Simulation summary

Calculations on W2Re2S4Te3Se (space group Pm) with r²SCAN+rVV10 yield a N(E) within ~0.4 eV of EF of 0.376 states/eV per atom, a DOS spin polarization near EF of 7.17 % and a largest on-site spin moment of 0.518 Bohr magnetons.
Calculations on Al substituting for Sn (next to 4 Ge) in SnGeSi (space group P3m1, No. 156) (1 in 8) with DFT (LDA) yield a N(E) within ~0.4 eV of EF of 0.151 states/eV per atom.
With DFT (PBE), we obtain for Zr substituting for Hf (site 3 of 4) in Hf2TiCN2 (space group P3m1, No. 156) (25% Zr) a N(E) within ~0.4 eV of EF of 0.309 states/eV per atom.
With DFT (PBE), we obtain for Hf2VC3 (space group C2/m, No. 12) a N(E) within ~0.4 eV of EF of 0.378 states/eV per atom.
Calculations on neutral Ti on the Ta site in TaWTiN3 (space group P3, No. 143) (36-atom cell) with DFT (PBEsol) yield a N(E) within ~0.4 eV of EF of 0.127 states/eV per atom.
With DFT (LDA), we obtain for K substituting for Ba in trigonal barium silicide (1 in 9) a N(E) within ~0.4 eV of EF of 0.339 states/eV per atom.
Calculations on a neutral C vacancy in TiMoC (space group P3m1, No. 156) (27-atom cell) with DFT (PBEsol) yield a N(E) within ~0.4 eV of EF of 0.674 states/eV per atom.
Calculations on TiTaC (space group Imma, No. 74) with DFT (PBE) yield a N(E) within ~0.4 eV of EF of 0.615 states/eV per atom.
Calculations on F substituting for C in anti-CdI2-type ditantalum carbide (1 in 9) with DFT (r2SCAN) yield a N(E) within ~0.4 eV of EF of 0.361 states/eV per atom.
With DFT (PBE), we obtain for As substituting for P in LiFeP (space group P4/nmm, No. 129) (1 in 8) a N(E) within ~0.4 eV of EF of 0.531 states/eV per atom.
Calculations on neutral Se on the S site (site 2 of 7) in NbW3S7Se (space group P3m1, No. 156) (36-atom cell) with DFT (PBE) yield a N(E) within ~0.4 eV of EF of 0.192 states/eV per atom.
Calculations on a neutral Mg interstitial in Mg4AlSb (space group R-3m) (24-atom cell) with SCAN (remark: doubtful) yield a N(E) within ~0.4 eV of EF of 0.244 states/eV per atom.
With DFT (PBE), we obtain for Al substituting for Si (site 1 of 2) in 6R-calcium disilicide (space group R-3m, No. 166) (6.25% Al) a N(E) within ~0.4 eV of EF of 0.198 states/eV per atom.
Calculations on Hf3ZrCN3 (space group Pmm2) with DFT (r2SCAN) yield a N(E) within ~0.4 eV of EF of 0.274 states/eV per atom.
With DFT (PBEsol), we obtain for Lu3ScS4 (space group Pm-3m) a N(E) within ~0.4 eV of EF of 0.450 states/eV per atom.
Calculations on V2NbWO8 (space group Imm2, No. 44) with DFT (PBE) yield a N(E) within ~0.4 eV of EF of 0.450 states/eV per atom, a DOS spin polarization near EF of 31.38 % and a largest on-site spin moment of 1.703 Bohr magnetons.
Calculations on H substituting for N (site 3 of 3) in Hf4ZrN5 (space group C2/m) (1 in 15) with DFT (r2SCAN) yield a N(E) within ~0.4 eV of EF of 0.287 states/eV per atom.
With DFT (PBEsol), we obtain for a neutral Al vacancy (site 2 of 4) in CuAl7 (space group C2/m, No. 12) (32-atom cell) a N(E) within ~0.4 eV of EF of 0.388 states/eV per atom.
Calculations on AgSbI4 (space group P3m1, No. 156) with LAK (remark: doubtful: the average over energy may be far from the value at the Fermi level itself, and can even change the other way) yield a N(E) within ~0.4 eV of EF of 0.386 states/eV per atom.
With DFT (r2SCAN), we obtain for C substituting for N (site 2 of 3) in Ti5NbN6 (space group P-3m1, No. 164) (4.17% C) a N(E) within ~0.4 eV of EF of 0.403 states/eV per atom.
Calculations on Al substituting for Si (site 1 of 5) in GeSi5C5Sn (space group P3m1, No. 156) (1 in 20) with DFT (LDA) yield a N(E) within ~0.4 eV of EF of 0.098 states/eV per atom.
Calculations on Pt3NiSiGe3 (space group Pm) with DFT (PBEsol) yield a N(E) within ~0.4 eV of EF of 0.296 states/eV per atom, a Voigt–Reuss–Hill shear modulus of 65.49 GPa and an aggregate Young's modulus Y (VRH) of 173.9 GPa.
Calculations on a neutral Pt vacancy in ZrPtSe3Te (space group P3m1, No. 156) (24-atom cell) with optB88-vdW yield a N(E) within ~0.4 eV of EF of 0.307 states/eV per atom.
Calculations on MoGeSi (space group P2_1/m, No. 11) with DFT (PBEsol) yield a N(E) within ~0.4 eV of EF of 0.132 states/eV per atom.